First-principles data

formula; symmetry; system; functional; remark; density of states within about 0.4 eV of the Fermi energy [states/eV per atom]
ZrTiTa2Si8; Pmm2; Hf substituting for Ta (site 2 of 2), 1 in 8; hybrid DFT (HSE06); -; 0.317
Y2CrFe; R3m; Cr-site Mn, 1 in 7; DFT-PBEsol; -; 1.127
Au9Ag2Sn; P4/mmm; -; HSEsol; -; 0.277
CoSn2; I4/mcm; Co-site Al, 1 in 8; DFT (LDA); -; 0.564
Ti3Te2; I4/mmm; neutral Ti vacancy (10-fold site), 45-atom cell; r2SCAN+rVV10; -; 0.741
LaNiP; P63/mmc; Ni-site Zn, 1 in 12; DFT (r2SCAN); -; 0.539
Hf2CN; R3m; C-site Si, 1 in 7; optB86b-vdW; -; 0.322
HfZr3NbN5; R3m; -; BEEF-vdW; -; 0.345
Sr2Cu3Al6; P-62m; -; DFT-PBEsol; doubtful; 0.427
La5Sn3Cl; P63/mcm; -; DFT (LDA); -; 0.786
Ti2Co2Cu; P4/mbm; -; HSEsol; -; 0.447
Zr2PdNi3In2; P-4m2; Zr-site Ti, 1 in 8; r2SCAN+rVV10; -; 0.670